First-principles data

O vacancy near the interface of monoclinic ZrO2(001) on amorphous SiO2, 3.5 Å into the monoclinic ZrO2 layer from interface 2, 3-fold coordinated by Zr; HSE (remark: one site in one model; the defect moves or rebonds away from this site; a nearby site is lower; a lower state of another sort isn't counted; this method missed its lab check); (+2/+1) charge transition level above the VBM of monoclinic ZrO2 4.01 eV; thermodynamic transition level (+2/+1) below the monoclinic ZrO2 CBM 1.20 eV; Et − Ev (+2/+1), a-SiO2 4.63 eV; trap level (+2/+1) below EC of a-SiO2 2.85 eV
NbCl4(C2H4) + Cl channel of gas-phase NbCl5(C2H4) dissociation; B2GP-PLYP-D3(BJ)//ωB97X-D3(BJ) (remark: not checked against measurements); D_0 2.97 eV
ordered Mg0.5Zn0.5O (Pmc2_1), Sb_Mg center, ordered phase of the alloy; r²SCAN with HSE06 band edges (remark: an unsure finite-size correction; the host's gap may be too narrow); (3+/+) thermodynamic transition level above the valence band edge 1.75 eV; (3+/+) thermodynamic transition level below the conduction band edge 2.12 eV
vacuum-separated ZrO2 (100) slab containing 6 cation planes and constructed from the non-centrosymmetric orthorhombic structure (space group Pca2_1), polar along c, peroxide formed by adding 2 O to each face of the 26 Å² cell; LDA on r²SCAN+rVV10 geometries (remark: not checked against measurements; the bare film is only metastable); oxygen adsorption energy E_ads per adatom in the peroxo configuration, with respect to the clean film and O2 (exothermic if negative) -0.086 eV
non-crystalline In-Ga oxide of metal composition In:Ga = 1:2, Ga atom (bonded to 5 O; 2.48 Å from the defect) at interstitial H (charge +1; as a hydroxyl; nearest metals Ga at 2.5 Å, In at 2.9 Å, In at 2.9 Å, Ga at 3.0 Å and Ga at 3.2 Å); r²SCAN (remark: such values missed their lab check; a learned potential made the glass; the structure isn't a minimum in HSE06); C_Q (e²qQ/h) of ⁷¹Ga -17.2 MHz; EFG asymmetry parameter η 0.66
Nb2O5 in the amorphous state, reaction Nb-O + HBr → Nb-Br + H-O of one molecule with one Nb-O bond, for one representative 1.94 Å Nb–O bond, attacked Nb coordinated by 7 O, leaving O by 2 Nb, Nb–O–Nb angle 166°; r²SCAN+rVV10 (remark: a learned potential made the glass; other bonds change too; the attacked bond doesn't fully break); zero-point contribution to the energy of reaction (referenced to the isolated molecule and pristine glass) 0.16 eV
VN (P-6m2), Ta migration by the interstitial mechanism; r²SCAN; QTAIM charge of Ta in the ground-state configuration 1.95 e; m_Ta, lowest-energy state 0 μ_B; relaxation volume in the lowest-energy state 24.5 Å3; nearest tantalum-nitrogen separation in the lowest-energy state 2.08 angstrom; nearest tantalum-vanadium separation in the lowest-energy state 2.68 angstrom
the product complex of the gas-phase ligand exchange In(CH3)F2 + Al(CH3)3 → In(CH3)2F + Al(CH3)2F, singlet; ωB97X-D3(BJ); In–F separation for the bond that undergoes scission in the reaction 2.20 angstrom; indium-fluorine bond order from Mayer analysis for the bond that the reaction breaks 0.27; Al–C separation for the bond that undergoes scission in the reaction 4.07 angstrom; aluminum-carbon bond order from Mayer analysis for the bond that the reaction breaks 0.00; d(In–C) for the bond formed by the reaction 2.11 angstrom; MBO of the In–C bond that forms in the reaction 1.10
gaseous YMe2(OH), name: hydroxodimethylyttrium; binary-encounter-Bethe (BEB) theory on G0W0 levels//ωB97X-D3(BJ) (remark: not checked against measurements); electron-impact TICS at 70 eV 14.5 Å²; electron-impact TICS at 100 eV 14.0 Å²; electron-impact TICS at 200 eV 10.9 Å²; electron-impact TICS at 500 eV 6.38 Å²; electron-impact TICS at 1000 eV 3.86 Å²
3C-carborundum (F-43m), Au_Si center, 3C polytype, charge +1, spin 1, about C1 symmetry, nucleus: Au with 4 C at 2.10 to 2.12 Å, part of the defect, 2.12 Å from the atom with the most spin; HSE (remark: transition-metal guests' couplings missed their lab check; the ground state is unsure; the orbital term is left out, and may be large); isotropic part of the ¹⁹⁷Au hyperfine tensor -76.7 MHz; b(¹⁹⁷Au) (A∥ = A_iso + 2b) -11.3 MHz
a free-standing (110) film of 10 cation layers cut from rock salt (Fm-3m) ZnO, 2×2 cell, with 3 H2O taken up on each face per 51 Å² cell; r²SCAN+rVV10 (remark: not checked against measurements); (d_1,2 − d_bulk)/d_bulk for cation planes numbered from the surface (mean over both sides of the slab) 8.0 %; (d_2,3 − d_bulk)/d_bulk for cation planes numbered from the surface (mean over both sides of the slab) -2.5 %; (d_3,4 − d_bulk)/d_bulk for cation planes numbered from the surface (mean over both sides of the slab) 1.4 %; (d_4,5 − d_bulk)/d_bulk for cation planes numbered from the surface (mean over both sides of the slab) -0.9 %; (d_5,6 − d_bulk)/d_bulk for cation planes numbered from the surface (mean over both sides of the slab) 0.7 %
non-crystalline Ga-Zn oxide of metal composition Ga:Zn = 1:2, Zn atom (bonded to 4 O at 1.93 to 1.99 Å), pristine, quenched model 3; HSE06 on r²SCAN geometries (remark: such values missed their lab check; a learned potential made the glass); ⁶⁷Zn quadrupolar coupling constant C_Q -17.1 MHz
2H-aluminium nitride, Sr_Al center, charge +2, spin 3/2, about Cs symmetry, nucleus: Al with 4 N at 1.84 to 1.91 Å, 1.91 Å from the atom with the most spin, mean of 4 alike; r²SCAN on HSE06 geometries (remark: the ground state is unsure); ∫(ρ↑ − ρ↓) dV over the atom's Voronoi cell -0.006 electrons
gaseous SnHMe2, name: hydridodimethyltin; G0W0@ωB97X-D3(BJ)//ωB97X-D3(BJ) (remark: not checked against measurements); binding energy of occupied level 1 counted down from the HOMO, degenerate levels counted once 7.8 eV; binding energy of occupied level 2 counted down from the HOMO, degenerate levels counted once 10.1 eV; binding energy of occupied level 3 counted down from the HOMO, degenerate levels counted once 10.4 eV; binding energy of occupied level 4 counted down from the HOMO, degenerate levels counted once 10.6 eV; binding energy of occupied level 5 counted down from the HOMO, degenerate levels counted once 11.0 eV; binding energy of occupied level 6 counted down from the HOMO, degenerate levels counted once 14.1 eV
α-quartz silicon(IV) oxide (P3_221), nearest-neighbor H_i–Vac_O pair, overall spin moment 1 μB when the defect charge is 0, 0 μB when it is -1, metastable arrangement when it is 0; HISS (remark: one charge is never the lowest (negative U); other motions may carry the capture; the carrier moves to other atoms on the way, and a lower barrier may exist; one vibration describes it poorly; such barriers missed their lab check, and real ones can be far lower); Marcus hole-capture barrier, q = -1 1.06 eV
H:Si0.5Ge0.5(100)-(2×1) with both atoms of every dimer singly H-terminated, surface Si atom (bonded to H, Si and Ge, and to O of the adsorbate; level with the adsorbate-free surface's top heavy atom) beside reacted tBuOH (split into C4H9O (on Si) and H (on Ge)), adsorbed at a surface density of 0.82 × 10¹⁴ per cm²; r²SCAN+rVV10 (remark: one random arrangement of the alloy; other products may be lower); Si-H bond distance 1.50 angstrom; silicon–silicon bond length 2.36 angstrom; Si-Ge bond distance 2.40 angstrom; Si–O bond length to the adsorbate 1.64 angstrom